Computed values

According to the study of adsorption in HSE06 (starting from r2SCAN's structures), the (110) surface of CsAu3Si2 in Pmmn has a HSE06 adsorption energy of H of -0.381 eV. At the the study of adsorption in HSE06 (starting from r2SCAN's structures) level, a (0001)-oriented Co2GaGe2 surface in P-3m1, trigonal shows a HSE06 adsorption energy of H of -0.051 eV, an E_ads of CO (HSE06) of -1.24 eV and a HSE06-calculated ΔE_H* − ΔE_CO* of 1.19 eV. At the the study of adsorption in HSE06 (starting from r2SCAN's structures) level, a (111)-oriented Ag2C3S3 surface in P-1, triclinic (remark: at this coverage) shows a HSE06 adsorption energy of H of -0.184 eV and a HSE06-calculated ΔE_H* − ΔE_CO* of 0.25 eV. At the the study of adsorption in HSE06 (starting from r2SCAN+rVV10's structures) level, a (100)-oriented PtGeTe surface in P213, cubic shows a HSE06 adsorption energy of H of -0.22 eV. At the the study of adsorption in HSE06 (starting from r2SCAN's structures) level, a (10-110)-oriented Zr5BN4 surface in R-3m, rhombohedral shows a HSE06 adsorption energy of H of -0.76 eV. According to the study of adsorption in HSE06 (starting from r2SCAN's structures), a (10-17)-oriented PdAg6 surface in R-3m, rhombohedral has a HSE06 adsorption energy of H of -0.111 eV, an E_ads of CO (HSE06) of -1.19 eV and a HSE06-calculated ΔE_H* − ΔE_CO* of 1.08 eV. According to the study of adsorption in HSE06 (starting from r2SCAN's structures), a (001)-oriented LaMgNi2 surface in Pnma, orthorhombic has a HSE06 adsorption energy of H of -0.59 eV, a HSE06 adsorption energy of S of -2.407 eV and a ΔΔE_ads(H − S) from HSE06 hybrid DFT of 1.81 eV. At the the study of adsorption in HSE06 (starting from r2SCAN's structures) level, a (0001)-oriented CaNiPd3O8 surface in R-3m, rhombohedral shows a HSE06 adsorption energy of H of -1.01 eV. At the the study of adsorption in HSE06 (starting from r2SCAN's structures) level, the (130) surface of W3NiB3 in Cmcm shows a HSE06 adsorption energy of H of -1.015 eV. At the the study of adsorption in HSE06 (starting from r2SCAN's structures) level, a (301)-oriented La2MgRu2 surface in P4/mbm, tetragonal (remark: on one of two sides that nearly tie) shows a HSE06 adsorption energy of H of -1.009 eV. At the the study of adsorption in HSE06 (starting from r2SCAN's structures) level, a (001)-oriented Zr3GeAs5 surface in Pm, monoclinic shows a HSE06 adsorption energy of H of -0.19 eV, a HSE06 adsorption energy of S of -1.43 eV and a ΔΔE_ads(H − S) from HSE06 hybrid DFT of 1.24 eV. According to the study of adsorption in HSE06 (starting from r2SCAN's structures), a (10-12)-oriented SmHf2N3 surface in P-3m1, trigonal has a HSE06 adsorption energy of H of -0.63 eV, a HSE06 adsorption energy of N of 0.39 eV and a ΔΔE_ads(H − N) from HSE06 hybrid DFT of -1.02 eV.